{"formula": "rutile SnO2", "sg": "P42/mnm", "case": "Ir on Sn's site, charge +1, spin 1, about D2h symmetry, nucleus: Sn with 6 O at 2.05 to 2.15 Å, 3.73 Å from the atom with the most spin, mean of 4 alike", "xc": "DD-PBE0 on HSE06 geometries", "remark": "the isotropic part lacks core polarization", "a_iso(¹¹⁹Sn) [MHz]": 4.55, "axial component b of the tin-119 hyperfine tensor (A∥ = A_iso + 2b) [MHz]": -1.87}